{"formula": "vacancy-compensated N-doped Hf0.5Zr0.5O2 in the antipolar Pbca phase (anion sites 6.25% N, O sites 3.12% vacant)", "case": "stress-free, one quasi-random Hf16Zr16O58N4 cell", "xc": "r2SCAN", "remark": "not checked against measurements", "energy difference from the polar Pca2_1 phase, E − E(Pca2_1) [meV per formula unit]": 6.8}
{"formula": "wurtzite AlN", "sg": "P63mc", "case": "Se on N's site, charge -1, no free-carrier scattering, 1e20 defects/cm³, averaged over directions", "xc": "HSE06 (partly with r²SCAN force constants) + T-matrix and Boltzmann transport", "remark": "the same calculation in r2SCAN missed its lab check on dopants that give free carriers; the defect's scattering is probably a little low", "kL (T = 300 K, boundary scattering length 20 nm) [W/(m K)]": 24.2, "kL (T = 300 K, boundary scattering length 100 nm) [W/(m K)]": 43.6, "kL (T = 300 K, boundary scattering length 1000 nm) [W/(m K)]": 67.2}
{"formula": "isolated system of one neutral tellurium atom and one neutral lead atom", "case": "lowest electronic state found, classical scattering by the repulsive part of the potential, by centre-of-mass energy", "xc": "scalar-relativistic r²SCAN", "remark": "not checked against measurements", "transport cross section at 100 eV [Å²]": 6.08, "transport cross section at 300 eV [Å²]": 4.02, "transport cross section at 1000 eV [Å²]": 2.35, "transport cross section at 3000 eV [Å²]": 1.31}
{"formula": "amorphous SiO2 with 4.1 OH per 100 Å² of surface", "case": "reaction C4H10O3P* + H2O → BuPO3H2 + OH* at a full inhibitor layer of butylphosphonic acid (bound by BuPO3H2 + OH* → PC4H10O3* + H2O; 3.4 per nm²), 1.45 nm² cell", "xc": "ωB97M-V//r²SCAN+rVV10", "remark": "r2SCAN+rVV10 missed its lab check on layers' densities and losses; one patch of a glass that a learned potential made; the slab has a lower form", "ΔE_rxn (separated reactants → adsorbed products) [eV]": -0.44, "reaction energy from the separated reactants to the separated products [eV]": 0.72, "product desorption energy [eV]": 1.16}
{"formula": "an adlayer of iPr-dad on Ni-terminated δ-Ni2Si(100) (axes b < a < c)", "case": "1.57 nm² cell, iPr-dad: 1,4-diisopropyl-1,4-diazabutadiene", "xc": "rev-vdW-DF2", "eΦ at an adsorbate coverage of 0.6 per nm² [eV]": 4.02, "average Bader charge per adsorbate at a coverage of 0.6 nm⁻² [e]": -1.18, "eΦ at an adsorbate coverage of 1.3 per nm² [eV]": 3.44, "average Bader charge per adsorbate at a coverage of 1.3 nm⁻² [e]": -1.23, "eΦ at an adsorbate coverage of 2.5 per nm² [eV]": 3.42, "average Bader charge per adsorbate at a coverage of 2.5 nm⁻² [e]": -0.58}
{"formula": "(111) slab in vacuum with 5 cation layers cleaved from bulk cubic HfO2 (space group P-43m)", "case": "bare, held to its symmetry", "xc": "r²SCAN+rVV10", "remark": "not checked against measurements", "bulk energy difference ΔE, parent phase minus monoclinic (P21/c) phase [meV per cation]": 152.1}
{"formula": "In2O3 in the amorphous state", "case": "O atom (bonded to 3 In; 3.32 Å from the defect) at an O vacancy holding one H (charge -1; as H on metal; the missing O was bonded to 3 In; nearest metals In at 1.4 Å, In at 1.9 Å, In at 2.3 Å, In at 3.1 Å and In at 3.8 Å)", "xc": "r2SCAN", "remark": "such values missed their lab check; a learned potential made the glass; metals trap two of the electrons, and in HSE06 such forms are almost never as stable as charge +1", "¹⁷O QCC (C_Q) [MHz]": 4.24, "EFG tensor asymmetry": 0.72}
{"formula": "a stack of pseudomorphic Al0.5Ga0.5N on GaN(0001)", "case": "interface 2, the N face, (000-1), of GaN against Al0.5Ga0.5N", "xc": "r2SCAN", "remark": "the alloy is an ordered stand-in; not checked against measurements", "conduction band offset (CBM of Al0.5Ga0.5N less that of GaN) [eV]": 0.65}
{"formula": "the gas-phase dissociative electron attachment e⁻ + TaCl3(OEt) → TaCl3 + OEt⁻", "xc": "r²SCAN-D4//ωB97X-D3(BJ)", "remark": "not checked against measurements; a ground state's spin is unsure", "thermodynamic threshold energy at 0 K [eV]": 2.95}
{"formula": "Si(111), with one H on each top Si atom, then modified (added H: 3.5 per nm²)", "case": "recoil ejection of SiH2 from the surface, kick along the outward normal to the group SiH2 as a whole, which has 2 Si-Si bonds to the surface and whose Si lies 0.94 Å below the highest atom, 1.15 nm² cell at 0 K", "xc": "r²SCAN+rVV10 on r²SCAN geometries", "remark": "the same calculation in r2SCAN missed its lab check on differences between elements' cohesive energies", "energy required to fully detach neutral SiH2 without re-optimisation of either fragment [eV]": 5.14}
{"formula": "orthorhombic Mo2C", "case": "r2SCAN structure, axes a < c < b", "xc": "HSE06", "product of bulk resistivity and electron mean free path for current along a, with constant mean free path [×10⁻¹⁶ Ω m²]": 9.74, "(ρ₀λ)_b, constant mean free path [×10⁻¹⁶ Ω m²]": 14.0, "(ρ₀λ)_c, constant mean free path [×10⁻¹⁶ Ω m²]": 9.62, "ρλ product (constant mean free path, from the direction-averaged conductivity) [×10⁻¹⁶ Ω m²]": 10.8}
{"formula": "reaction WCl2Br2⁺(g) → WCl2Br(g) + Br⁺(g)", "xc": "ωB97M-V//ωB97X-D3(BJ)", "remark": "not checked against measurements", "ΔE_diss(0 K) [eV]": 6.72}
{"formula": "amorphous In-Ga-Zn-O (In:Ga:Zn = 1:1:4)", "case": "O atom (bonded to 1 In and 3 Zn; 3.18 Å from the defect) at an O vacancy (charge +2; the missing O was bonded to 1 In, 1 Ga and 1 Zn; nearest metals Ga at 1.9 Å, In at 2.1 Å, Zn at 2.3 Å, Zn at 3.2 Å and Zn at 3.3 Å)", "xc": "r2SCAN", "remark": "such values missed their lab check; a learned potential made the glass; includes a lasting rearrangement of the glass", "¹⁷O QCC (C_Q) [MHz]": -2.73, "EFG tensor asymmetry": 0.49}
{"formula": "tetragonal MgBaSi", "sg": "#129", "case": "r2SCAN structure", "xc": "r2SCAN", "remark": "its Fermi surface is small, so slight doping could change this greatly", "product of bulk resistivity and electron mean free path for current along a, with constant mean free path [×10⁻¹⁶ Ω m²]": 125, "(ρ₀λ)_c, constant mean free path [×10⁻¹⁶ Ω m²]": 276, "ρλ product (constant mean free path, from the direction-averaged conductivity) [×10⁻¹⁶ Ω m²]": 153}
{"formula": "Ca-doped tetragonal (P42/nmc) HfO2 with Ca on 3.12% of cation sites and compensating vacancies on 1.56% of O sites", "case": "clamped to the polar phase's (111) plane at -1% biaxial strain, in its own lowest orientation, one quasi-random Hf31CaO63 cell", "xc": "r²SCAN+rVV10", "remark": "the tetragonal cell is distorted, and is tetragonal only on average", "average effective coordination number of Ca": 6.1, "mean bond distance of Ca to its bonded neighbours [angstrom]": 2.344, "average effective coordination number of Hf": 6.7, "mean bond distance of Hf to its bonded neighbours [angstrom]": 2.133, "average effective coordination number of O": 3.4, "mean bond distance of O to its bonded neighbours [angstrom]": 2.136}
{"formula": "bare (110) face of tungsten", "case": "(cyclopentadienyl)tris(dimethylamido)hafnium adsorbed on a full inhibitor layer of aniline (bound by aniline → C6H6N* + ½ H2; 2.0 per nm²), less one molecule per cell,, 1.48 nm² cell, gas at 10 Pa", "xc": "transition-state theory on rev-vdW-DF2//r²SCAN+rVV10", "remark": "not checked against measurements; with estimated vibrations", "common logarithm of the fraction of sites occupied by the intact molecule at equilibrium at 250 °C, disregarding reactions": -0.7}